formula; symmetry; theory; remark; mixing energy relative to InGa3BP5 and InAl3BP5 in the R3m structure [meV atom⁻¹]
Ga5AlIn2B2P10; #8; GFN1-xTB (tight binding); doubtful: it includes the strain energy of another functional's geometry; -7.083